* Al3B5N8 (Pmm2): HSE06@PBE calculated smallest direct gap 4.825 eV
* MgCd3S3Se (R3m, #160): PET-OMat-S (machine-learned potential) elastic constant C44 15.48 GPa
* 2H-silicon carbide (P63mc, #186), at 10 GPa: non-SCC DFTB (tight binding) enthalpy relative to the zinc blende structure 17.32 meV/atom
* W4S5Se3 (Pm, #6), +2% biaxial strain in the (001) plane: PBE+D3(BJ) hole mass (harmonic mean over directions) 0.641 m_e, energy relative to the unstrained cell 11.57 meV/atom, mean in-plane stress, positive in tension 5.065 GPa
* YAl3B2N6 (P3m1, #156): PET-MAD-S 1.6 (machine-learned potential) lowest optical phonon at the zone centre (negative if imaginary) -90.38 cm⁻¹
* InNbO2S2 (P21), +1.6% biaxial strain in the (001) plane, other dimensions held: HSE06@PBE calculated band gap 2.7 eV
* RuNbN2 (P2/m, #10): PET-OMat-S (machine-learned potential) (remark: without LO-TO splitting) highest zone-center phonon 538 cm-1
* PtAu (R-3m, #166): EAM (force field) volume 16 Å³/atom
* AlTiGeN (P-6m2): rev-vdW-DF2 (remark: doubtful: the k-mesh, or the interpolation on it, may be too coarse) density of states within about 0.2 eV of the Fermi level 0.350 states/eV per atom
* GeSSe, sheet: RPBE (remark: doubtful) electron affinity 5.8 eV
* TiWAl6 (P4/mmm, #123): PET-OMAD-S (machine-learned potential) bulk modulus 125 GPa
* Li2MgV3O8 (P31c, #159): DFT-r2SCAN magnetic moment 0.2 μB/atom
* SnGeO2 (P4/nmm, #129), +1.5% biaxial strain in the (001) plane: DFT (LDA) volume 15 Å³/atom
* Ta4Nb2N3 (Cm, #8), -1% biaxial strain in the (001) plane: DFT-r2SCAN (remark: doubtful) energy relative to the unstrained cell 3.779 meV/atom
* SiGe (Pm, #6): DFT-PBE calculated smallest direct gap 0.551 eV
* SnZr2N4 (Imma, #74): PET-MAD-S 1.6 (machine-learned potential) formation energy -1.1 eV/atom